When Ga substituting for In in Mn3Pd4In in I4/mmm (1 in 4) is calculated with PBEsol, the energy of substitution is -0.34 eV.

When the (100) surface of SrPt2CuGa in I-4m2 (8.3 Å film) is calculated with PBEsol+SOC, the N(E) within ~0.2 eV of EF is 0.506 states/eV per atom.

When a neutral B interstitial in La3Ag3In in P-1 (28-atom cell) is calculated with r2SCAN, the N(E) within ~0.4 eV of EF is 0.904 states/eV per atom.

When a two-dimensional crystal of TiZr2Se6 in P-31m (1 layer) is calculated with LDA, the EA is 5.46 eV.

We ran HSE06 on O-site P (P_O) (site 1 of 2) in HfY2MgO6 in R3 (1 in 24) and found that its theoretical widest band gap in the vicinity of the Fermi level is 2.544 eV, its theoretical HOMO-LUMO energy gap ΔEHL is 1.966 eV, its total spin magnetic moment of the cell is 1 μ_B and its largest atomic spin magnetic moment is 0.409 μ_B.

When Ag substituting for Pd in Cs2PdSb2 in C2/c (1 in 6) is calculated with LDA, the theoretical widest band gap in the vicinity of the Fermi level is 0.585 eV and the theoretical HOMO-LUMO energy gap ΔEHL is 0.000 eV.

When the (1 0 0) face of Mn2BaGe2 in I4/mmm (6.0 Å film) is calculated with SOGGA, the magnetic moment is 0.86 μ_B/atom.

When SnNb4C2P in P-6m2 is calculated with mBEEF (remark: doubtful: it includes the strain energy of another functional's geometry), the E_f is -0.65 eV/atom.

We ran r2SCAN-L on hexagonal lanthanum sesquioxide and found that its theoretical VBM–CBM gap is 3.92 eV. In the lab, it shows a band gap of 5.4 eV.

We ran PET-OMAD-S (machine-learned potential) on ordered In3Se3.5S0.5 in R3m (far pair) (remark: doubtful: it includes the strain energy of another functional's geometry) and found that its binding energy Eb of the defect pair (negative for attraction) is 0.054 eV.

When a sheet of Sn2SSe3 in Cm (2 layers) is calculated with PBEsol+D3 (remark: doubtful), the EA is 5.28 eV.

When MnCr2TaO8 in Cmmm is calculated with PBEsol (remark: not the ground state; without LO-TO splitting), the highest phonon wavenumber at q = 0 (without LO–TO splitting) is 810 cm-1.